According to r²SCAN+rVV10, La3SnO in C2/m has a shortest La–O bond length of 2.36 Å and a shortest La–Sn bond length of 3.33 Å.
According to r²SCAN+rVV10, ThIrSb in F-43m has a me* (DOS) of 0.071 m0, an effective conduction band density of states (300 K) of 4.8e+17 cm^-3, a gap to the next-higher conduction band of 0.89 eV, a hole mass of 0.70 m0, a density-of-states mass md* for holes of 3.1 m0 and an effective DOS Nv (T = 300 K) of 1.4e+20 cm^-3.